Simulation summary

At the HSE level, interstitial Y in diamond cubic Si (Fd-3m) (charge 0, spin 3/2, about Td symmetry, nucleus: Si with 4 Si at 2.30 to 2.35 Å, 4.86 Å from the atom with the most spin, mean of 4 alike) (remark: the ground state is unsure; probably depends on the cell's size; the isotropic part lacks core polarization) shows a weakest principal silicon-29 hyperfine coupling of -6.12 MHz, a median-magnitude eigenvalue of A(²⁹Si) of -6.56 MHz and a ²⁹Si principal hyperfine coupling constant of largest magnitude of -6.56 MHz.